First-principles data

We ran r2SCAN ΔSCF on r2SCAN+rVV10 geometries on a surface Rh atom (bonded to 9 Rh, and to Mo of the adsorbate; 0.1 Å above the adsorbate-free surface's top heavy atom; one of 3 alike) beside the adsorbed product of the step MoO2Cl* → MoO2* + Cl* (earlier: MoO2Cl2 dissociates at its bond to Cl) on pristine Rh(111) (surface concentration Γ = 1.01 nm⁻²) (remark: its lab check passed, but had no case like this; the product may have lower forms) and found that its BE(Rh 3d5/2) relative to the Fermi edge with single-line experimental calibration is 307.11 eV, its ΔE_B(Rh 3d5/2) relative to the substrate line is -0.11 eV, its initial-state contribution to the substrate-referenced rhodium 3d5/2 binding-energy shift is -0.34 eV and its final-state contribution to the Rh 3d5/2 core-level shift relative to the substrate peak is 0.23 eV.